Calculated properties

MnCo2Pb in #225 by GGA-PBEsol (remark: without LO-TO splitting) -> highest phonon wavenumber at q = 0 (without LO–TO splitting) 225 1/cm
NaBrF2 in #194 by HSE (remark: without LO-TO splitting) -> highest phonon wavenumber at q = 0 (without LO–TO splitting) 530 1/cm
Al4P2AsSb in Pmm2 by PET-MAD-S 1.6 (machine-learned potential) -> K0 67 GPa
Ir7In in #225 by HSE (remark: doubtful) -> density of states within about 0.2 eV of the Fermi energy 0.720 states/eV per atom
Cs2ThBr2Cl3I in Fmm2 by r²SCAN -> calculated density 4.086 g/cm^3, nearest-neighbor distance averaged over all atoms 3.036 Å, unit cell dimension a 11.09 Å, unit-cell edge length b 11.46 Å, c lattice constant 11.40 Å, average distance between each Br atom and its closest neighbour 2.851 Å
MoNiAs in P-62m by TASK (remark: doubtful: the average over energy may be far from the value at the Fermi level itself, and can even change the other way) -> density of states within about 0.2 eV of the Fermi energy 0.753 states/eV per atom
P4SeTe5 in #12 by HSE -> calculated Eg 0.0 eV
Ca2ZrPbO6 in #146 by r²SCAN -> ΔHf -2.8 eV atom⁻¹
Ca2RhCuGa in #44, under 0.5 GPa pressure by r²SCAN -> V/N 20 A^3/atom
mercurous fluoride (HgF) in #139, under 2 GPa pressure by LDA+SOC -> lowest optical phonon frequency at Γ (imaginary shown as negative) 46.12 1/cm
HfSc2Ru3 in P4/mmm by MACE-MPA-0 (machine-learned potential) -> V/N 17 A^3/atom
YZn2GaAl in Imm2 by WC (remark: doubtful: it includes the strain energy of another functional's geometry) -> ΔHf -0.5 eV atom⁻¹